Simulation summary

Task: estimate the r2SCAN result for a Ga atom (bonded to 4 O; 3.85 Å from the defect) at an O vacancy (charge 0; the missing O was bonded to 1 In and 3 Zn; nearest metals Zn at 1.5 Å, Zn at 1.7 Å, In at 1.9 Å, Zn at 2.5 Å and Zn at 3.6 Å) in amorphous multicomponent oxide with In, Ga and Zn cations in a mole ratio of 1:1:4 (remark: not checked against measurements; a learned potential made the glass; with the core hole its sign may differ).
Answer: initial-state contribution to the Ga 1s binding energy shift from the average over Ga atoms in the defect-free film 0.05 eV and Ga 1s binding energy shift without final-state effects, relative to the same atom in the absence of the defect -0.02 eV

Task: estimate the r2SCAN result for a Ga atom (bonded to 4 O; 3.89 Å from the defect) at an O vacancy (charge 0; the missing O was bonded to 2 In, 1 Ga and 1 Zn; nearest metals Ga at 1.7 Å, In at 2.0 Å, In at 2.2 Å, Zn at 2.2 Å and Zn at 3.1 Å) in amorphous multicomponent oxide with In, Ga and Zn cations in a mole ratio of 2:1:1 (remark: not checked against measurements; a learned potential made the glass; it may ionize in a larger cell; with the core hole its sign may differ).
Answer: initial-state contribution to the Ga 1s binding energy shift from the average over Ga atoms in the defect-free film 0.00 eV and Ga 1s binding energy shift without final-state effects, relative to the same atom in the absence of the defect 0.13 eV

Task: estimate the r2SCAN result for a Ga atom (bonded to 4 O; 2.88 Å from the defect) at interstitial H (charge -1; as a hydroxyl; nearest metals Zn at 2.4 Å, Ga at 2.6 Å, In at 2.6 Å, In at 2.7 Å and Ga at 2.9 Å) in low-density a-InGaZnO<sub>4</sub> (ρ = 5.24 g/cm³) (remark: not checked against measurements; a learned potential made the glass; metals trap two of the electrons, and in HSE06 such forms are almost never as stable as charge +1; without the cell's charged background, about 0.2 eV higher per unit of positive charge; with the core hole its sign may differ).
Answer: initial-state contribution to the Ga 1s binding energy shift from the average over Ga atoms in the defect-free film -0.16 eV and Ga 1s binding energy shift without final-state effects, relative to the same atom in the absence of the defect -0.14 eV

Task: estimate the r2SCAN result for a Ga atom (bonded to 4 O; 2.81 Å from the defect) at an O vacancy (charge +2; the missing O was bonded to 1 In, 2 Ga and 1 Zn; nearest metals Zn at 2.3 Å, In at 2.6 Å, Ga at 2.8 Å, Ga at 2.9 Å and Ga at 3.1 Å) in amorphous multicomponent oxide with In, Ga and Zn cations in a mole ratio of 1:3:6 (remark: not checked against measurements; a learned potential made the glass; without the cell's charged background, about 0.2 eV higher per unit of positive charge; with the core hole its sign may differ).
Answer: initial-state contribution to the Ga 1s binding energy shift from the average over Ga atoms in the defect-free film 0.30 eV and Ga 1s binding energy shift without final-state effects, relative to the same atom in the absence of the defect -0.12 eV

Q: What does r2SCAN give for a Ga atom (bonded to 5 O; 2.65 Å from the defect) at an O vacancy holding one H (charge -1; as H on metal; the missing O was bonded to 4 Ga; nearest metals Ga at 1.2 Å, Ga at 1.5 Å, Ga at 3.2 Å, Ga at 3.4 Å and Ga at 3.4 Å) in amorphous Ga2O3 (remark: not checked against measurements; a learned potential made the glass; metals trap two of the electrons, and in HSE06 such forms are almost never as stable as charge +1; without the cell's charged background, about 0.2 eV higher per unit of positive charge; with the core hole its sign may differ)?
A: The initial-state contribution to the Ga 1s binding energy shift from the average over Ga atoms in the defect-free film is -0.03 eV and the Ga 1s binding energy shift without final-state effects, relative to the same atom in the absence of the defect is -0.09 eV.

Q: What does r2SCAN give for a Ga atom (bonded to 4 O; 4.00 Å from the defect) at interstitial H (charge +1; as a hydroxyl; nearest metals Ga at 2.3 Å, Ga at 2.5 Å, Zn at 2.6 Å, In at 2.7 Å and Zn at 3.2 Å) in amorphous multicomponent oxide with In, Ga and Zn cations in a mole ratio of 2:2:1 (remark: not checked against measurements; a learned potential made the glass; without the cell's charged background, about 0.2 eV higher per unit of positive charge; with the core hole its sign may differ)?
A: The initial-state contribution to the Ga 1s binding energy shift from the average over Ga atoms in the defect-free film is 0.14 eV and the Ga 1s binding energy shift without final-state effects, relative to the same atom in the absence of the defect is 0.01 eV.

Q: What does r2SCAN give for a Ga atom (bonded to 4 O; 2.91 Å from the defect) at interstitial H (charge +1; as a hydroxyl; nearest metals In at 2.5 Å, Zn at 2.5 Å, Zn at 2.5 Å, Ga at 2.9 Å and In at 3.2 Å) in amorphous multicomponent oxide with In, Ga and Zn cations in a mole ratio of 1:1:2 (remark: not checked against measurements; a learned potential made the glass; without the cell's charged background, about 0.2 eV higher per unit of positive charge; with the core hole its sign may differ)?
A: The initial-state contribution to the Ga 1s binding energy shift from the average over Ga atoms in the defect-free film is -0.11 eV and the Ga 1s binding energy shift without final-state effects, relative to the same atom in the absence of the defect is -0.01 eV.

Q: What does r2SCAN give for a Ga atom (with a share of the trapped electrons; neighbours O at 1.91, 1.93 and 1.93 Å; nearest metal Zn at 2.54 Å; 1.61 Å from the defect) at an O vacancy (charge 0; the missing O was bonded to 2 Ga and 2 Zn; nearest metals Zn at 1.6 Å, Ga at 1.6 Å, Zn at 2.2 Å, Ga at 2.3 Å and Ga at 3.2 Å) in a-Ga-Zn-O (cation ratio Ga:Zn = 5:1) (remark: not checked against measurements; a learned potential made the glass; with the core hole its sign may differ)?
A: The initial-state contribution to the Ga 1s binding energy shift from the average over Ga atoms in the defect-free film is -0.19 eV and the Ga 1s binding energy shift without final-state effects, relative to the same atom in the absence of the defect is -0.38 eV.

Task: estimate the r2SCAN result for a Ga atom (bonded to 4 O; to 5 O without the defect; 2.36 Å from the defect) at an O vacancy (charge +2; the missing O was bonded to 1 In and 2 Ga; nearest metals Ga at 2.3 Å, Ga at 2.4 Å, In at 2.4 Å, Ga at 3.1 Å and Ga at 3.1 Å) in a-In-Ga-O (cation ratio In:Ga = 2:1) (remark: not checked against measurements; a learned potential made the glass; the structure isn't a minimum in HSE06; includes a lasting rearrangement of the glass; without the cell's charged background, about 0.2 eV higher per unit of positive charge; with the core hole its sign may differ).
Answer: initial-state contribution to the Ga 1s binding energy shift from the average over Ga atoms in the defect-free film 0.48 eV and Ga 1s binding energy shift without final-state effects, relative to the same atom in the absence of the defect 0.49 eV

Task: estimate the r2SCAN result for a Ga atom (bonded to 4 O; 3.13 Å from the defect) at an O vacancy holding one H (charge +1; as H on metal; the missing O was bonded to 1 In and 2 Ga; nearest metals Zn at 2.0 Å, In at 2.3 Å, Ga at 2.7 Å, Ga at 3.1 Å and Ga at 3.4 Å) in amorphous multicomponent oxide with In, Ga and Zn cations in a mole ratio of 1:4:1 (remark: not checked against measurements; a learned potential made the glass; includes a lasting rearrangement of the glass; without the cell's charged background, about 0.2 eV higher per unit of positive charge; with the core hole its sign may differ).
Answer: initial-state contribution to the Ga 1s binding energy shift from the average over Ga atoms in the defect-free film -0.06 eV and Ga 1s binding energy shift without final-state effects, relative to the same atom in the absence of the defect -0.06 eV

Task: estimate the r2SCAN result for a Ga atom (bonded to 4 O; 3.76 Å from the defect) at an O vacancy holding one H (charge -1; as H on metal; the missing O was bonded to 2 Ga and 1 Zn; nearest metals Ga at 1.6 Å, Ga at 1.7 Å, Zn at 2.1 Å, Zn at 2.6 Å and Zn at 3.5 Å) in a-Ga-Zn-O (cation ratio Ga:Zn = 1:2) (remark: not checked against measurements; a learned potential made the glass; metals trap two of the electrons, and in HSE06 such forms are almost never as stable as charge +1; without the cell's charged background, about 0.2 eV higher per unit of positive charge; with the core hole its sign may differ).
Answer: initial-state contribution to the Ga 1s binding energy shift from the average over Ga atoms in the defect-free film 0.24 eV and Ga 1s binding energy shift without final-state effects, relative to the same atom in the absence of the defect 0.03 eV

Q: What does r2SCAN give for a Ga atom (bonded to 4 O; 3.79 Å from the defect) at an O vacancy holding one H (charge +1; as H on metal; the missing O was bonded to 3 In and 1 Ga; nearest metals In at 2.1 Å, In at 2.4 Å, In at 2.5 Å, Ga at 3.2 Å and Ga at 3.4 Å) in amorphous In-Ga oxide (In:Ga = 3:1) (remark: not checked against measurements; a learned potential made the glass; includes a lasting rearrangement of the glass; without the cell's charged background, about 0.2 eV higher per unit of positive charge; with the core hole its sign may differ)?
A: The initial-state contribution to the Ga 1s binding energy shift from the average over Ga atoms in the defect-free film is -0.39 eV and the Ga 1s binding energy shift without final-state effects, relative to the same atom in the absence of the defect is -0.18 eV.